First-principles data

Compound & System & Functional & Remark & ¹⁸⁹Os anisotropic hyperfine parameter b (A_∥ = a + 2b) [MHz] \\
\hline
antiferrodistortive strontium titanium oxide & Os_Ti, charge -1, spin 1/2, about C4h symmetry, nucleus: Os with 6 O at 1.99 to 2.02 Å, part of the defect and with the most spin & r2SCAN on HSE06 geometries & transition-metal guests' couplings missed their lab check; some of the distortion may be the host's own; the orbital term is left out, and may be large; the isotropic part lacks core polarization; in a test radical the isotropic part was over 25% off the all-electron value & -61.8 \\